First-principles data

Zr5C3Sn2 (space group C2/m), B substituting for C (site 2 of 2), 1 in 9 by PBEsol -> DOS within ~0.4 eV of EF 0.289 states/eV per atom
Cd2Mg2S5Zn (space group Imm2) by PBEsol -> cell volume per atom 22.7 Å³/atom
Pb6S7Sn (space group R-3), selenium incorporated on the sulfur sublattice (next to 5 Pb and 1 Sn), 14.3% Se by HSE06 (remark: doubtful: the cells may differ in a second way, such as a distortion that only some of them made, so their differences needn't come from the stated change) -> calculated maximum gap around the Fermi energy 0.744 eV, calculated E_LUMO − E_HOMO 0.744 eV
B1 SbU (001) surface, 15.2 Å film by r2SCAN -> surface formation energy 0.79 J m⁻²
InB4N4P (space group R3m), As substituting for P, 25% As by LDA -> DOS within ~0.4 eV of EF 0.145 states/eV per atom
AlRu4Ta3 (11-20) surface (space group R-3m), 10.9 Å film by r2SCAN -> surface formation energy 2.30 J m⁻²
Hf2PtS3Se3, phosphorus incorporated on the selenium sublattice (site 1 of 3) in a sheet, 1 in 9 by HSE06 (remark: doubtful) -> work function 6.17 eV
Cd2Hg3S3Se2 (010) surface (space group Imm2), 8.5 Å film by HSE06 -> surface formation energy 0.23 J m⁻²